xenon (Fm-3m) by rVV10 (remark: doubtful: two programs disagree under rVV10) -> volume 54.4 Å³ per atom
AlIn2P2As (P3m1) by BEEF-vdW -> volume 25.6 Å³ per atom
Co2Mg (Fd-3m), ↑↑↓↓ by PBEsol+SOC -> density of states within about 0.2 eV of the Fermi level 1.666 states/eV per atom, largest spin moment on one atom 0.463 μB, largest orbital moment on one atom, in size 0.038 μB, energy relative to the parallel start 70.51 meV per Co atom
Pt3Cr (I4/mmm), ferromagnetic alignment by DFT (r2SCAN) -> computed band gap 0.00 eV
HgVC4N4S4 (I-4) by DFT (PBEsol) -> volume 23.8 Å³ per atom
BiLa4As2Te (Cmmm) by DFT (PBEsol) -> density of states within about 0.4 eV of the Fermi level 0.318 states/eV per atom, energy relative to the P2/m order 64.35 meV/atom
Be2CdMgTe4 (P3m1) by TASK -> computed smallest direct gap 2.775 eV
CoPtFeMn (Imm2), uniaxial strain ε = -1.2% along [100] by DFT (PBEsol) -> magnetic moment 0.00 μB per atom
Ga3InN3Sb (Cm), -2.4% (001) biaxial strain by DFT (r2SCAN) -> lattice constant a 14.73 Å, lattice constant b 3.328 Å, lattice constant c 6.381 Å, density 5.537 g/cm³, mean distance to the nearest neighbour 2.013 Å, shortest distance from In to its first shell of neighbours 2.156 Å
MgLa2CoO6 (R-3), +1.6% uniaxial strain along [0001] by DFT (r2SCAN) -> lattice constant a 5.448 Å, lattice constant c 13.38 Å, density 6.619 g/cm³, mean distance to the nearest neighbour 2.004 Å, shortest distance from Co to its first shell of neighbours 1.874 Å, longest distance from Co to its first shell of neighbours 1.874 Å
K2Na2PoS (P4/nmm) by hybrid DFT (HSE06) -> computed band gap 2.10 eV
sodium hexafluorotantalate (P42/mcm), shear strain of +2.25% between the [001] and [110] directions by hybrid DFT (HSE06) -> mean distance to the nearest neighbour 1.961 Å, shortest distance from Na to its first shell of neighbours 2.359 Å, longest distance from Na to its first shell of neighbours 2.372 Å
IrCo6Pt5 (Cmmm) by DFT (PBEsol) (remark: without LO-TO splitting) -> highest zone-center phonon 271 cm⁻¹
Au2CuGa (P4/mmm) by DFT-LDA -> volume 14.8 Å³ per atom
C2H4N2S2 (P21/c) by rVV10 -> computed smallest direct gap 2.126 eV
Hf4CN2 (P-1) by DFT (r2SCAN) -> computed band gap 0.00 eV
CaRuO4 (I41/amd) by MACE-MPA-0 (machine-learned potential) -> volume 15.3 Å³ per atom
CBr4 (I-42m) by SCAN+rVV10 (remark: doubtful) -> hole mass (harmonic mean over directions) 1.520 m_e
Ti2VNi3 (R-3m), +2% uniaxial strain along [1-100], other dimensions held by MEAM (force field) -> energy relative to the unstrained cell 4.526 meV/atom, uniaxial stress, positive in tension 5.112 GPa
Rb2MgCdF6 (Fm-3m), -2% biaxial strain in the (001) plane by SevenNet-l3i5+D3(BJ) (machine-learned potential) -> volume 15.1 Å³ per atom
Hg2Cd2STe3 (P3m1) by hybrid DFT (HSE06) -> computed band gap 0.24 eV
NiRu2Ti (I-4m2) by SevenNet-0 (machine-learned potential) -> bulk modulus 216 GPa
Al3Lu2P3S3 (Pmm2) by PET-OMat-S (machine-learned potential) -> formation energy -1.06 eV per atom
Zr3Ti3CN2 (P31m) by hybrid DFT (HSE06) -> density of states within about 0.2 eV of the Fermi level 0.422 states/eV per atom, spin polarisation near the Fermi level 11.79 %, largest spin moment on one atom 0.242 μB